First-principles data

Calculations on CdMn7In16O32 in P-43m with r²SCAN+U yield a volume per atom of 13.3 Å^3/atom.

With r²SCANh, we obtain for BeC₂N₄Sr in I4/mcm (remark: without LO-TO splitting) a highest phonon wavenumber at q = 0 (without LO–TO splitting) of 2132 cm⁻¹.